gas-phase reaction Al(nPr)3 → AlH(nPr)2 + propene by CCSD(T)//PBE0-D3(BJ) (remark: the same calculation in ωB97M-V missed its lab check) → activation enthalpy at 298 K (one step) 119.5 kJ/mol
O2 adsorbed on bare Si0.5Ge0.5(100), with buckled dimers (p(2×2)), coverage 0.82 per nm², intact by rev-vdW-DF2//r²SCAN+rVV10 (remark: the same calculation in r2SCAN+rVV10 missed its lab check; one random arrangement of the alloy; at best metastable, as a reacted form is lower in r2SCAN+rVV10) → adsorption energy (negative if bound) -2.28 eV
H-covered 4H-SiC(11-20), reaction CH3(g) + H* → CH4(g) (abstraction by a radical) at a surface Si atom, 1.07 nm² cell by RPBE//r²SCAN+rVV10 (remark: r2SCAN+rVV10 missed its lab check on barriers) → activation barrier (from the adsorbed state) 0.18 eV, transition-state energy (relative to the separated reactants) 0.23 eV, reverse barrier (from the adsorbed products) 1.13 eV, overall barrier (largest rise from any state to a later one, desorption included) 0.23 eV
B at the Mo(110)/β-Si$_{3}$N$_{4}$(0001) coincidence interface, area per solute 1.05 nm², supercell with 15:2 surface cells, rotation angle 19.5°, in-plane strains in Si$_{3}$N$_{4}$ of 3.6% and 1.5% by r2SCAN (remark: this method missed its lab check; an idealized interface, with no sites tried inside the Si3N4; the fracture surfaces are metastable) → Rice-Wang change in the work of separation per solute atom (negative if embrittling) (solute on the Mo fracture surface) -0.17 eV, change in the work of separation per area (solute on the Mo fracture surface) -0.03 J/m²
zinc-blende boron phosphide, Ga atom occupying a B lattice site, chemical potentials referenced to the elemental phases by rev-vdW-DF2 with HSE06 band edges (remark: not checked against measurements) → formation energy with Fermi level in mid gap 2.12 eV, most stable charge with Fermi level in mid gap 0.00 e
clean W(110), reaction SiH2(NEt2)2 → SiH(NEt2)2* + H* (SiH2(NEt2)2 = bis(diethylamino)silane) at a full inhibitor layer of butanethiol (bound by BuSH → C4H9* + S* + ½ H2; 2.7 per nm²), 1.48 nm² supercell, gas pressure 10 Pa by transition-state theory on optB88-vdW//r²SCAN+rVV10 (remark: not checked against measurements; assumes that the H is carried off; from a constrained structure, not a true saddle; the inhibitors move aside, over an unknown barrier; the top may be a constrained point on the way into the layer; with estimated vibrations) → log10 of the net rate per site in s⁻¹, ignoring competing reactions (150 °C) -3.7, log10 of the net rate per site in s⁻¹, ignoring competing reactions (250 °C) -3.6, log10 of the net rate per site in s⁻¹, ignoring competing reactions (350 °C) -3.4
gaseous Co(CO)2(NO)(CNMe)⁺, doublet, cation of: dicarbonyl(methyl isocyanide)(nitrosyl)cobalt by ωB97X-D3(BJ) → largest C-Co-N angle 137 degrees
gaseous Co(OH)2, name: dihydroxocobalt by ωB97X-D3(BJ) → zero-point energy 0.682 eV, lowest harmonic wavenumber 120 cm-1, highest harmonic wavenumber 3966 cm-1
OH-terminated amorphous TiO$_{2}$ (4.1 OH nm⁻²), reaction O-H* + RuCpEt(CO)2 → O-Ru(C5H5)(CO)2* + C2H6 (RuCpEt(CO)2 = dicarbonyl(cyclopentadienyl)(ethyl)ruthenium), 1.46 nm² supercell, gas pressure 10 Pa by transition-state theory on HSE06-D3(BJ)//r²SCAN+rVV10 (remark: r2SCAN+rVV10 missed its lab check on sticking probabilities; one patch of a glass that a learned potential made) → Arrhenius activation energy of the reaction from the adsorbed state (250 °C) 1.03 eV, log10 of the rate constant of the reaction from the adsorbed state in s⁻¹ (250 °C) 2.6, log10 of the reverse rate constant in s⁻¹ (250 °C) -2.7, log10 of the reaction probability per collision (250 °C) -5.1
Si(100)-(2×1) with two H per dimer, one on each dimer atom, reaction Si-H* + BuSH → Si-SBu* + H2 (BuSH = butanethiol), A = 1.18 nm² per cell by HSE06-D3(BJ)//r²SCAN+rVV10 (remark: r2SCAN+rVV10 missed its lab check on barriers) → activation barrier (from the adsorbed state) 1.72 eV, transition-state energy (relative to the separated reactants) 1.22 eV
Si$_{2}$N$_{2}$O in non-crystalline form, one Ne atom, guest in the most stable position of one cell, its centre 3.19 Å from the nearest atom of the empty glass, nearest guest–host pair Ne–O at 3.19 Å by rev-vdW-DF2 on r²SCAN+rVV10 geometries (remark: not checked against measurements; a learned potential made the glass) → solution energy (from the free gas, negative if bound) -0.14 eV
BH$_{2}$OC(CF$_{3}$)(CHC(CF$_{3}$)(O))(ads) → BHOC(CF$_{3}$)(CHC(CF$_{3}$)(O))(ads) + H(ads) on Ru(0001) by rev-vdW-DF2 (remark: this method missed its lab check; DFT didn't follow the whole path) → activation barrier from the adsorbed reactant 0.08 eV, energy of the transition state relative to the gas-phase reactant -3.11 eV
amorphous In-Ga-Zn oxide (In:Ga:Zn = 3:1:2), In atom (bonded to 6 O; 3.27 Å from the defect) at interstitial H (charge -1; as H on metal; nearest metals Zn at 1.7 Å, In at 1.9 Å, Ga at 2.4 Å, Zn at 3.2 Å and In at 3.3 Å) by r2SCAN (remark: not checked against measurements; a learned potential made the glass; usually not the lowest form at this charge; without the cell's charged background, about 0.2 eV higher per unit of positive charge; with the core hole its sign may differ) → initial-state In 1s binding-energy shift (relative to its element's mean in the defect-free film) 0.26 eV, initial-state In 1s binding-energy shift (relative to the same atom without the defect) 0.16 eV
CH$_{3}$CH$_{2}$CH$_{2}$CH$_{3}$/TiN(100) with mixed N/Ti termination by detailed balance with unit sticking on optB88-vdW//rev-vdW-DF2 (remark: the same calculation in rev-vdW-DF2 missed its lab check on binding energies) → log10 of the desorption rate constant in s⁻¹ (200 °C) 10.2, log10 of the desorption rate constant in s⁻¹ (300 °C) 11.1, log10 of the desorption rate constant in s⁻¹ (400 °C) 11.6
reaction Ni(dmap)2* → Ni(CH3N(CH3)CH2C(CH3)O)(dmap)* + H* on Ni/Si-terminated NiSi(111), dmap: 1-dimethylamino-2-propoxide by optB88-vdW//rev-vdW-DF2 (remark: the same calculation in rev-vdW-DF2 missed its lab check) → activation barrier from the adsorbed reactant 0.95 eV, energy of the transition state relative to the gas-phase reactant -1.83 eV
gaseous TeCl2⁻, doublet, anion of: tellurium dichloride by ωB97X-D3(BJ) → Te-Cl distance (center to ligand) 2.563 Å, Cl-Te-Cl angle 180 degrees